Relaxed structures from a DFT study of these cases:
- bis(ethylcyclopentadienyl)ruthenium adsorbed on hydroxylated wurtzite ZnO(0001), with 5.6 bridging OH per nm²
- the reaction Ru(EtCp)2 → Ru(EtCp)* + EtCp* (Ru(EtCp)2 = bis(ethylcyclopentadienyl)ruthenium) on hydroxylated wurtzite ZnO(0001), with 5.6 bridging OH per nm²
- the reaction O-H* + Ru(EtCp)2 → O-Ru(EtCp)* + EtCpH (Ru(EtCp)2 = bis(ethylcyclopentadienyl)ruthenium) on hydroxylated wurtzite ZnO(0001), with 5.6 bridging OH per nm²

They can include metastable forms and reference structures, such as a clean host or a free molecule. Learned potentials proposed many of the starting structures, and made any amorphous part.

A slab (C14H30O54RuZn48), relaxed in r2SCAN+rVV10 with the first 54 atoms held:
147
Lattice="11.174 0 0 -5.587 9.677 0 0 0 35" pbc="T T F"
H 0.863 1.576 6
H 6.45 1.576 6
H 0.863 4.802 6
H 6.45 4.802 6
H 0.863 8.027 6
H 6.45 8.027 6
O 0.86 1.577 6.964
O 6.447 1.577 6.964
O 3.672 3.197 6.997
O 9.259 3.197 6.997
O 0.86 4.803 6.964
O 6.447 4.803 6.964
O -1.915 6.423 6.997
O 3.672 6.423 6.997
O 0.86 8.028 6.964
O 6.447 8.029 6.964
O -1.915 9.648 6.997
O 3.672 9.648 6.997
Zn 4.475 1.585 7.592
Zn 10.062 1.585 7.592
Zn 1.898 3.19 7.626
Zn 7.486 3.19 7.626
Zn -1.112 4.81 7.592
Zn 4.475 4.81 7.592
Zn -3.688 6.416 7.626
Zn 1.898 6.416 7.626
Zn -1.112 8.036 7.592
Zn 4.475 8.036 7.592
Zn -3.688 9.642 7.626
Zn 1.898 9.642 7.626
O 4.606 1.587 9.586
O 10.193 1.587 9.586
O 1.752 3.179 9.559
O 7.339 3.179 9.559
O -0.981 4.812 9.586
O 4.606 4.812 9.586
O 1.752 6.405 9.559
O 7.339 6.405 9.559
O -0.981 8.038 9.586
O 4.606 8.038 9.586
O -3.836 9.63 9.559
O 1.752 9.63 9.559
Zn 3.638 3.2 10.166
Zn 9.225 3.2 10.166
Zn -1.949 6.425 10.166
Zn 3.638 6.425 10.166
Zn -1.949 9.651 10.166
Zn 3.638 9.651 10.166
Zn 0.864 1.565 10.272
Zn 6.451 1.565 10.272
Zn 0.864 4.791 10.272
Zn 6.451 4.79 10.272
Zn 0.864 8.016 10.272
Zn 6.451 8.016 10.272
O 3.636 3.162 12.144
O 9.212 3.214 12.143
O -1.971 6.385 12.121
O -1.974 9.659 12.149
O 9.222 0.013 12.152
O 0.841 1.531 12.228
O 6.431 1.545 12.217
O 0.88 4.824 12.236
O 6.42 4.837 12.194
O 3.612 6.387 12.157
O 0.907 8.028 12.222
O 6.465 8.06 12.206
Zn -1.025 8.019 12.656
Zn 4.561 8.032 12.687
Zn 4.559 1.567 12.843
Zn 10.143 1.626 12.834
Zn 1.785 3.156 12.797
Zn 7.343 3.204 12.775
Zn -1.015 4.811 12.799
Zn 4.556 4.771 12.808
Zn 1.804 6.429 12.942
Zn 7.368 6.435 12.852
Zn 1.815 9.649 12.892
Zn -3.779 9.631 12.959
O -1 7.929 14.568
O 4.514 8.019 14.616
O 1.734 3.089 14.737
O 7.233 3.245 14.691
O 4.569 1.545 14.829
O 10.092 1.75 14.822
O 4.539 4.681 14.77
O -0.963 4.808 14.776
O 7.363 6.49 14.79
O 1.864 9.657 14.887
O 1.808 6.455 14.988
O -3.722 9.606 14.951
Zn -1.949 6.419 15.349
Zn 3.773 6.379 15.348
Zn 3.758 9.671 15.342
Zn 3.567 3.116 15.421
Zn 9.065 3.343 15.378
Zn 0.886 4.73 15.395
Zn 0.757 8.103 15.428
Zn -1.797 9.511 15.424
Zn 0.78 1.516 15.543
Zn 6.445 1.618 15.464
Zn 6.44 4.901 15.533
Zn 6.287 8.015 15.553
O 5.403 6.386 16.686
O 5.294 9.577 16.68
O -0.411 8.967 16.86
O 8.041 4.208 16.981
H 5.557 0.055 17.321
H 7.533 3.409 17.282
O -1.763 6.533 17.28
H 2.155 0.052 17.433
O 6.637 1.887 17.379
H -1.328 7.361 17.538
C 3.118 3.215 17.632
C 1.042 4.21 17.577
C 2.43 4.457 17.563
H 2.899 5.433 17.56
H 5.461 6.342 17.646
H 5.212 9.513 17.636
C 0.868 2.791 17.725
H 0.259 4.948 17.743
H 7.304 1.309 17.761
C 2.132 2.185 17.804
H -0.085 2.313 17.914
H 4.173 3.088 17.867
C 2.446 0.773 18.209
H 3.528 0.674 18.325
Ru -2.686 5.361 18.669
H 0.669 0.484 19.438
C 1.754 0.366 19.511
H 8.415 2.057 19.606
H -3.621 8.998 19.749
H -1.099 2.577 19.897
H 6.394 3.916 20.011
C 7.267 4.526 20.196
H 6.447 6.618 20.221
H 2.088 0.989 20.342
C 9.055 2.623 20.29
C 8.608 4.047 20.304
C 7.303 5.961 20.29
C -1.712 5.202 20.508
C -2.519 6.378 20.536
H -0.636 5.164 20.611
H -2.173 7.39 20.68
H 9.357 0.957 21.657
C 9.012 1.992 21.684
H 7.996 2.003 22.083
H 9.648 2.544 22.378

A slab (C7H20O54RuZn48), relaxed in r2SCAN+rVV10 with the first 54 atoms held:
130
Lattice="11.174 0 0 -5.587 9.677 0 0 0 35" pbc="T T F"
H 0.863 1.576 6
H 6.45 1.576 6
H 0.863 4.802 6
H 6.45 4.802 6
H 0.863 8.027 6
H 6.45 8.027 6
O 0.86 1.577 6.964
O 6.447 1.577 6.964
O 3.672 3.197 6.997
O 9.259 3.197 6.997
O 0.86 4.803 6.964
O 6.447 4.803 6.964
O -1.915 6.423 6.997
O 3.672 6.423 6.997
O 0.86 8.028 6.964
O 6.447 8.029 6.964
O -1.915 9.648 6.997
O 3.672 9.648 6.997
Zn 4.475 1.585 7.592
Zn 10.062 1.585 7.592
Zn 1.898 3.19 7.626
Zn 7.486 3.19 7.626
Zn -1.112 4.81 7.592
Zn 4.475 4.81 7.592
Zn -3.688 6.416 7.626
Zn 1.898 6.416 7.626
Zn -1.112 8.036 7.592
Zn 4.475 8.036 7.592
Zn -3.688 9.642 7.626
Zn 1.898 9.642 7.626
O 4.606 1.587 9.586
O 10.193 1.587 9.586
O 1.752 3.179 9.559
O 7.339 3.179 9.559
O -0.981 4.812 9.586
O 4.606 4.812 9.586
O 1.752 6.405 9.559
O 7.339 6.405 9.559
O -0.981 8.038 9.586
O 4.606 8.038 9.586
O -3.836 9.63 9.559
O 1.752 9.63 9.559
Zn 3.638 3.2 10.166
Zn 9.225 3.2 10.166
Zn -1.949 6.425 10.166
Zn 3.638 6.425 10.166
Zn -1.949 9.651 10.166
Zn 3.638 9.651 10.166
Zn 0.864 1.565 10.272
Zn 6.451 1.565 10.272
Zn 0.864 4.791 10.272
Zn 6.451 4.79 10.272
Zn 0.864 8.016 10.272
Zn 6.451 8.016 10.272
O 3.57 3.167 12.126
O 9.177 3.2 12.141
O -1.996 6.406 12.111
O 3.612 6.389 12.126
O -2.005 9.632 12.106
O 3.577 9.636 12.148
O 0.866 1.603 12.23
O 6.484 1.585 12.246
O 0.874 4.79 12.228
O 6.473 4.818 12.239
O 0.913 8.026 12.224
O 6.454 8.053 12.226
Zn -1.017 8.022 12.643
Zn 4.551 1.561 12.672
Zn 10.135 1.578 12.704
Zn -1.026 4.816 12.729
Zn 4.55 4.764 12.694
Zn 4.543 8.016 12.702
Zn 7.379 3.21 12.941
Zn 1.798 6.391 12.926
Zn 7.386 6.454 12.909
Zn -3.803 9.674 12.916
Zn 1.779 3.2 12.995
Zn 1.772 9.636 12.974
O -1.017 8.001 14.54
O 4.544 1.458 14.588
O 10.069 1.564 14.642
O 4.561 4.641 14.624
O 4.512 7.961 14.642
O -1.092 4.843 14.658
O 1.785 0.034 14.905
O 1.87 6.35 14.894
O 7.38 6.524 14.912
O 1.797 3.198 14.993
O 7.37 3.264 14.998
O 1.753 9.647 15.037
Zn 9.308 3.211 15.348
Zn 3.743 6.289 15.331
Zn -1.901 9.542 15.308
Zn 3.703 9.596 15.336
Zn 3.712 3.047 15.382
Zn 6.33 4.923 15.404
Zn -1.864 6.47 15.406
Zn 6.288 1.635 15.461
Zn 0.732 7.951 15.513
Zn 6.294 8.125 15.464
Zn 0.662 1.617 15.573
Zn 0.656 4.872 15.646
O -0.317 3.209 16.718
O 5.234 6.131 16.723
O -0.087 6.559 16.719
O 5.311 9.586 16.68
O 5.041 2.49 16.874
O -0.752 9.16 16.947
H 4.852 0.28 17.495
H 5.339 3.115 17.542
H 5.051 5.944 17.648
H 5.219 9.51 17.634
H -0.433 3.255 17.671
H 6.907 7.256 17.796
Ru -1.386 7.372 17.947
H 8.245 4.953 18.25
H 1.968 0.225 18.326
C -3.43 7.147 18.47
C -2.717 5.911 18.707
C -2.892 8.174 19.304
C -3.374 9.59 19.349
H 4.161 0.87 19.443
C -1.695 6.189 19.656
H 2.821 1.914 19.911
H -4.316 9.631 19.913
C 3.202 0.894 19.966
H -0.974 5.487 20.05
C -1.8 7.59 20.013
H -1.139 8.111 20.69
H 3.387 0.661 21.016

A slab (C7H20O54RuZn48), relaxed in r2SCAN+rVV10 with the first 54 atoms held:
130
Lattice="11.174 0 0 -5.587 9.677 0 0 0 35" pbc="T T F"
H 0.863 1.576 6
H 6.45 1.576 6
H 0.863 4.802 6
H 6.45 4.802 6
H 0.863 8.027 6
H 6.45 8.027 6
O 0.86 1.577 6.964
O 6.447 1.577 6.964
O 3.672 3.197 6.997
O 9.259 3.197 6.997
O 0.86 4.803 6.964
O 6.447 4.803 6.964
O -1.915 6.423 6.997
O 3.672 6.423 6.997
O 0.86 8.028 6.964
O 6.447 8.029 6.964
O -1.915 9.648 6.997
O 3.672 9.648 6.997
Zn 4.475 1.585 7.592
Zn 10.062 1.585 7.592
Zn 1.898 3.19 7.626
Zn 7.486 3.19 7.626
Zn -1.112 4.81 7.592
Zn 4.475 4.81 7.592
Zn -3.688 6.416 7.626
Zn 1.898 6.416 7.626
Zn -1.112 8.036 7.592
Zn 4.475 8.036 7.592
Zn -3.688 9.642 7.626
Zn 1.898 9.642 7.626
O 4.606 1.587 9.586
O 10.193 1.587 9.586
O 1.752 3.179 9.559
O 7.339 3.179 9.559
O -0.981 4.812 9.586
O 4.606 4.812 9.586
O 1.752 6.405 9.559
O 7.339 6.405 9.559
O -0.981 8.038 9.586
O 4.606 8.038 9.586
O -3.836 9.63 9.559
O 1.752 9.63 9.559
Zn 3.638 3.2 10.166
Zn 9.225 3.2 10.166
Zn -1.949 6.425 10.166
Zn 3.638 6.425 10.166
Zn -1.949 9.651 10.166
Zn 3.638 9.651 10.166
Zn 0.864 1.565 10.272
Zn 6.451 1.565 10.272
Zn 0.864 4.791 10.272
Zn 6.451 4.79 10.272
Zn 0.864 8.016 10.272
Zn 6.451 8.016 10.272
O 3.571 3.167 12.126
O 9.178 3.201 12.141
O -1.996 6.407 12.112
O 3.614 6.39 12.125
O -2.005 9.631 12.107
O 3.576 9.637 12.147
O 0.868 1.601 12.23
O 6.483 1.585 12.246
O 0.874 4.789 12.227
O 6.475 4.818 12.238
O 0.912 8.026 12.224
O 6.456 8.054 12.227
Zn -1.018 8.022 12.647
Zn 4.55 1.561 12.674
Zn 10.136 1.579 12.703
Zn -1.027 4.816 12.73
Zn 4.551 4.764 12.692
Zn 4.544 8.017 12.701
Zn 7.379 3.21 12.941
Zn 1.799 6.391 12.921
Zn 7.386 6.454 12.911
Zn -3.802 9.674 12.921
Zn 1.779 3.2 12.994
Zn 1.772 9.637 12.973
O -1.017 8.001 14.545
O 4.543 1.457 14.59
O 10.068 1.566 14.639
O 4.563 4.642 14.622
O 4.513 7.963 14.64
O -1.091 4.843 14.66
O 1.786 0.033 14.911
O 1.873 6.349 14.887
O 7.379 6.524 14.915
O 1.797 3.199 14.993
O 7.371 3.263 14.997
O 1.752 9.647 15.036
Zn 9.307 3.211 15.349
Zn 3.745 6.291 15.325
Zn -1.899 9.543 15.318
Zn 3.701 9.599 15.335
Zn 3.712 3.049 15.382
Zn 6.33 4.921 15.403
Zn -1.864 6.469 15.408
Zn 6.287 1.634 15.464
Zn 0.737 7.948 15.508
Zn 6.292 8.126 15.467
Zn 0.66 1.617 15.573
Zn 0.661 4.87 15.643
O -0.318 3.203 16.718
O 5.231 6.131 16.724
O -0.071 6.55 16.716
O 5.302 9.588 16.678
O 5.045 2.503 16.871
O -0.748 9.155 16.953
H 4.85 0.26 17.522
H 5.348 3.136 17.528
H 5.034 5.942 17.646
H 5.201 9.528 17.632
H -0.431 3.248 17.672
H 6.945 7.118 17.767
Ru -1.365 7.359 17.95
H 1.939 0.151 18.157
H -2.816 4.892 18.366
C -3.401 7.075 18.461
C -2.646 5.881 18.772
C -2.908 8.166 19.241
C -3.421 9.568 19.198
H 2.953 0.578 19.525
C -1.646 6.251 19.714
H 5.713 9.069 19.757
H 0.528 1.105 19.964
C -1.809 7.662 19.998
C 0.914 0.088 20.056
H -0.902 5.599 20.149
H -1.183 8.25 20.655
H -4.461 9.575 21.109

A slab (C14H30O54RuZn48), relaxed in r2SCAN+rVV10 with the first 54 atoms held:
147
Lattice="11.174 0 0 -5.587 9.677 0 0 0 35" pbc="T T F"
H 0.863 1.576 6
H 6.45 1.576 6
H 0.863 4.802 6
H 6.45 4.802 6
H 0.863 8.027 6
H 6.45 8.027 6
O 0.86 1.577 6.964
O 6.447 1.577 6.964
O 3.672 3.197 6.997
O 9.259 3.197 6.997
O 0.86 4.803 6.964
O 6.447 4.803 6.964
O -1.915 6.423 6.997
O 3.672 6.423 6.997
O 0.86 8.028 6.964
O 6.447 8.029 6.964
O -1.915 9.648 6.997
O 3.672 9.648 6.997
Zn 4.475 1.585 7.592
Zn 10.062 1.585 7.592
Zn 1.898 3.19 7.626
Zn 7.486 3.19 7.626
Zn -1.112 4.81 7.592
Zn 4.475 4.81 7.592
Zn -3.688 6.416 7.626
Zn 1.898 6.416 7.626
Zn -1.112 8.036 7.592
Zn 4.475 8.036 7.592
Zn -3.688 9.642 7.626
Zn 1.898 9.642 7.626
O 4.606 1.587 9.586
O 10.193 1.587 9.586
O 1.752 3.179 9.559
O 7.339 3.179 9.559
O -0.981 4.812 9.586
O 4.606 4.812 9.586
O 1.752 6.405 9.559
O 7.339 6.405 9.559
O -0.981 8.038 9.586
O 4.606 8.038 9.586
O -3.836 9.63 9.559
O 1.752 9.63 9.559
Zn 3.638 3.2 10.166
Zn 9.225 3.2 10.166
Zn -1.949 6.425 10.166
Zn 3.638 6.425 10.166
Zn -1.949 9.651 10.166
Zn 3.638 9.651 10.166
Zn 0.864 1.565 10.272
Zn 6.451 1.565 10.272
Zn 0.864 4.791 10.272
Zn 6.451 4.79 10.272
Zn 0.864 8.016 10.272
Zn 6.451 8.016 10.272
O 3.592 3.175 12.14
O 9.183 3.202 12.135
O -1.995 6.417 12.108
O -1.986 9.626 12.113
O 0.872 1.571 12.245
O 6.492 1.597 12.247
O 6.433 4.808 12.241
O 3.575 6.397 12.164
O 0.926 8.029 12.244
O 6.42 8.037 12.21
O 3.593 9.659 12.154
O 0.915 4.793 12.253
Zn -1.004 8.018 12.646
Zn 4.564 1.561 12.665
Zn 10.136 1.595 12.722
Zn -1.013 4.817 12.662
Zn 4.527 4.786 12.745
Zn 4.525 8.023 12.721
Zn 1.8 3.162 12.95
Zn 7.387 3.229 12.925
Zn 7.364 6.444 12.857
Zn -3.794 9.612 12.884
Zn 1.778 6.412 12.993
Zn 1.791 9.656 12.953
O 4.57 1.475 14.591
O -1.014 4.862 14.581
O -0.984 7.974 14.558
O 10.108 1.647 14.681
O 4.48 4.714 14.711
O 4.447 8.009 14.662
O 7.36 6.502 14.825
O -3.753 9.555 14.864
O 7.369 0.043 15.015
O 1.811 3.077 15.002
O 7.402 3.334 14.976
O 1.739 6.399 15.098
Zn -1.935 6.437 15.283
Zn -1.852 9.548 15.292
Zn 0.752 1.427 15.405
Zn 6.349 1.712 15.408
Zn 3.747 3.044 15.419
Zn -1.837 3.292 15.387
Zn 6.31 4.954 15.399
Zn 3.689 6.375 15.409
Zn 3.71 9.671 15.364
Zn 0.73 4.7 15.465
Zn 0.7 8.086 15.521
Zn 6.239 8.024 15.575
O 10.911 0.017 16.65
O 5.346 6.338 16.686
O 5.127 2.507 16.86
O -0.502 3.773 16.873
O -0.562 9.171 16.892
O -1.04 6.497 17.022
H -2.93 8.365 17.01
H 5.231 0.368 17.261
H -0.866 5.587 17.314
H 2.391 1.27 17.465
H -0.206 3.145 17.539
H 5.401 3.097 17.569
H 5.47 6.421 17.641
H 5.404 9.615 17.608
H 2.258 8.838 17.895
H 2.428 7.088 18
C -3.088 8.305 18.085
H -3.234 6.09 18.404
C 2.072 1.164 18.513
H 1.088 1.654 18.595
Ru -0.945 7.86 18.63
C 2.315 7.998 18.603
C -3.416 7.089 18.772
C -3.643 9.392 18.846
H 4.466 8.198 18.943
H 3.109 2.984 19.101
H 4.055 1.5 19.3
C 3.058 1.931 19.395
C 1.046 7.915 19.378
C 3.534 8.176 19.509
H 0.697 5.715 19.592
H 6.081 0.395 19.74
C 0.394 6.724 19.838
C -4.138 7.437 19.929
C 0.272 9.026 19.905
C -4.273 8.842 19.966
H 3.462 9.106 20.076
H 3.607 7.356 20.226
H 2.759 1.88 20.444
C -0.744 7.084 20.624
H 6.685 6.75 20.687
C -0.82 8.518 20.663
H -4.73 9.407 20.77
H -1.444 6.403 21.083
H -1.588 9.097 21.155
